Calculated properties

Task: estimate the DFT (PBEsol) result for magnesium-doped Hf0.5Zr0.5O2 in the polar Pca2_1 phase, Mg on 3.12% of cation sites with compensating V_O on 1.56% of O sites (film orientation (111), biaxial strain +3%, one Zr16Hf15MgO63 SQS, switching path: uniform, via Pbcm, oxygen through the cation planes) (remark: not checked against measurements).
Answer: polarization switching barrier 158.4 meV per formula unit, energy of the polarization-reversed state with respect to the starting state, for a fixed dopant arrangement -4.2 meV per formula unit and P_s along c (ΔP/2) 73.2 μC cm⁻²

Q: What does HSE06 hybrid DFT give for TaNiP2 [Pnma] (r2SCAN structure, axes b < a < c)?
A: The ballistic conductance per unit area across the (001) plane is 0.238 ×10¹⁵ S/m², the ballistic conductance per unit area across the (100) plane is 0.326 ×10¹⁵ S/m², the ballistic conductance per unit area across the (010) plane is 0.296 ×10¹⁵ S/m², the ballistic conductance per unit area across the (110) plane is 0.309 ×10¹⁵ S/m², the ballistic conductance per unit area across the (101) plane is 0.321 ×10¹⁵ S/m² and the ballistic conductance per unit area across the (011) plane is 0.295 ×10¹⁵ S/m².

Task: estimate the vdW-DF2 result for NF3 adsorbate on the clean (110) surface of tungsten (coverage 0.88 per nm², reacted: split into N (on W) and 3 × F (on W), 3 F-N bonds opened) (remark: the same calculation in r2SCAN+rVV10 missed its lab check; other products may be lower).
Answer: ΔE_ads, reactive, from the gas phase (exothermic < 0) -11.78 eV

Task: estimate the r2SCAN + spin-orbit coupling + Boltzmann transport with a constant mean free path result for Ni8Bi8SI [P4] (r²SCAN geometry) (remark: the same calculation in r2SCAN missed its lab check; a component's sign depends on the scattering that is assumed; so anisotropic that a polycrystal's value can lie far from the mean).
Answer: ordinary R_H (B ∥ a, B → 0, 295 K) -1.60 ×10⁻¹⁰ m³/C, initial slope dρ_H/dB of the ordinary Hall resistivity at 295 K for B ∥ c (negative if electron-like) -16.8 ×10⁻¹⁰ m³/C and orientationally averaged weak-field ordinary Hall coefficient at 295 K -6.66 ×10⁻¹⁰ m³/C

Task: estimate the a collision-limit estimate on ωB97M-V//PBE0-D3(BJ) with Lindemann falloff result for the gas-phase reaction AlI3 → AlI2 + I (remark: not checked against measurements).
Answer: decadic logarithm of the maximum rate coefficient in s⁻¹ at 300 °C in 100 Pa of N2 -15.3

Q: What does harmonic transition-state theory on RPBE//rev-vdW-DF2 give for Ti(CH3)Cl(ads) → Ti(CH3)(ads) + Cl(ads) on Al-terminated Al3Ti(110) (remark: the program warned about an electronic state)?
A: The log₁₀ of the forward rate constant k_f (s⁻¹) at 200 °C is 2.1, the log₁₀ of the forward rate constant k_f (s⁻¹) at 300 °C is 4.0, the log₁₀ of the forward rate constant k_f (s⁻¹) at 400 °C is 5.3 and the log10 of the reverse rate constant in s⁻¹ at 300 °C, per site at unit coverages is 10.8.

Q: What does ωB97M-V//r2SCAN+rVV10 give for the reaction C2H5S2* + H* → ethanedithiol at a full inhibitor layer of 1,2-ethanedithiol (bound by ethanedithiol + NH2* → C2H5S2* + NH3; 3.4 per nm²) on amorphous Si3N4 surface with 4.3 NH2 nm⁻² and 4.3 NH nm⁻² (supercell area of 1.16 nm²) (remark: r2SCAN+rVV10 missed its lab check on layers' densities and losses; its edge-sharing tetrahedra may be unusually reactive; one patch of a glass that a learned potential made; the reference surface relaxed to a lower form; the slab has a lower form)?
A: The energy change of reaction, with the gaseous product released from the surface is 3.56 eV.

Task: estimate the DFT (PBEsol) result for interstitial B at the 1/2⟨111⟩ edge dislocation in Ta [Im-3m] (Burgers vector 1/2⟨111⟩, line along ⟨112⟩, glide plane (110), one defect per 8.0 Å of line) (remark: the same calculation in r2SCAN missed its lab check).
Answer: defect–dislocation binding energy, positive for attraction 1.02 eV